First-principles data

formula; symmetry; functional; calculated fundamental gap including spin–orbit effects [eV]
tetragonal YScZr2Sb2; #107; r²SCAN; 0.00